First-principles data

crystal; symmetry; case; functional; remark; result
intermetallic U2Co2Al (110); No. 127; terminated by Co over U2Co2; r²SCAN; -; electron work function 4.18 eV
LaSrAsSe; No. 160; V_La; r²SCAN+rVV10 with HSE06 band edges; -; "number of singly occupied orbitals in the +3 charge state 0.00; number of singly occupied orbitals in the +2 charge state 1; number of singly occupied orbitals in the +1 charge state 0.00; number of singly occupied orbitals in the -3 charge state 0.00"
InGaAlSb3; Imm2; Ga vacancy; r²SCAN+rVV10 with HSE06 band edges; -; "charge-state transition level (2−/3−) referenced to the VBM 0.56 eV; charge-state transition level (2−/3−) under the CBM 0.38 eV"
(Fe0.75Ni0.25)2MnAl; No. 139; random-alloy phase; r²SCAN; -; "mean absolute spin magnetic moment within Fe atomic spheres 2.63 μ_B; mean absolute spin magnetic moment within Ni atomic spheres 0.60 μ_B; mean absolute spin magnetic moment within Mn atomic spheres 3.36 μ_B; mean absolute spin magnetic moment within Al atomic spheres 0.11 μ_B"
CuAu-ordered InGaP2; P-4m2; P vacancy; DD-RSH-CAM; -; "zero-phonon line for hole capture in charge state 0 1.26 eV; Franck-Condon shift d_FC for capture of a hole by a center of charge 0 0.37 eV; avg. phonon energy (h⁺ capture at q = 0) 20 meV; lower bound on the Huang–Rhys factor S for hole capture in charge state 0 18.4; classical activation barrier to radiationless hole capture at a centre of charge 0 0.52 eV; peak emission energy E_em for hole capture at charge 0 (if radiative) 0.88 eV"
wurtzite GaN; P63mc; Fe on Ga's site next to interstitial Be; HSE; shallow levels aren't counted; "highest charge state in which the defect is stable 2 e; lowest stable net charge 0 e"
BaZnC2N4 (001); No. 61; terminated by N over C, from the bulk band edges; r²SCAN; -; CBM depth below vacuum 2.16 eV
silver zinc gallium oxide (AgZn2GaO4); No. 121; (110) facet, terminated by O over 2 Zn, from the bulk band edges; HSE; -; CBM depth below vacuum 5.25 eV